Calculated properties

Calculations on CrCu₅Ga₂ (P4/mmm) with DFT (r2SCAN) yield a formation energy of -0.04 eV per atom. Calculations on KNa4Cl5 (R-3m) with DFT (r2SCAN) yield an electron density of states mass of 0.43 m_e, an effective density of conduction states at 300 K of 7e+18 per cm³, a distance to the next conduction band of 0.52 eV, a hole mass of 6.2 m_e, a hole density of states mass of 5.9 m_e and an effective density of valence states at 300 K of 3.6e+20 per cm³. With r2SCAN+rVV10 shifted to the HSE06 gap, we obtain for HgSb₂S₄ (C2/m) a refractive index at 589 nm (perpendicular to the ab plane) of 3.40, a refractive index at 589 nm (along a) of 3.78 and a refractive index at 589 nm (along b) of 3.95. With DFT (r2SCAN), we obtain for Ba₃Ta₄O₁₂ (Im-3m) (remark: metallic, and in good metals electrons carry most of the heat) a bulk over shear modulus of 1.70, a longitudinal sound speed of 6.61 km/s, a transverse sound speed of 3.80 km/s, a mean sound speed of 4.22 km/s, a Debye temperature of 522 K and a minimum lattice thermal conductivity of 1.4 W/(m K). Calculations on ScCoGa₅ (P4/mmm) with DFT (r2SCAN) yield an interband ε2 (3 eV) of 22 and an interband ε2 (5 eV) of 9.3. Calculations on Ca2SiS4 (Ama2) with DFT (r2SCAN) yield a nearest neighbours (Si–S) of 2.12 Å and a nearest neighbours (Ca–S) of 2.71 Å. With DFT (r2SCAN), we obtain for PaPd₆Tl (P4/mmm) a states at Fermi level with spin-orbit coupling of 0.14 per eV per atom. With r2SCAN+rVV10, we obtain for PaPuCl₅ (P2₁/m) an effective density of valence states at 300 K of 2.9e+20 per cm³ and a distance to the next valence band of its spin of 0.00 eV. Calculations on Zr₃Ir₂Au₃ (P-62m) with DFT (r2SCAN) yield a width of hyperbolic range of 0.00 eV and a mean interband ε2 from 800 to 2500 nm of 46. With DFT (r2SCAN), we obtain for Ca2Ge3O8 (C2/m) a formation energy of -2.36 eV per atom. With r2SCAN+U+rVV10, we obtain for Rb3Cd2MnCl9 (P-3m1) a mean electron effective mass of 0.32 electron masses. With DFT (r2SCAN), we obtain for BaAlGeF (P4/nmm) a formation energy of -1.90 eV per atom.